DFT results

compound  space group  functional  remark  highest phonon wavenumber at q = 0 (without LO–TO splitting) [cm^-1]
Sr2GeO4  P21/m  GGA-PBEsol  without LO-TO splitting  726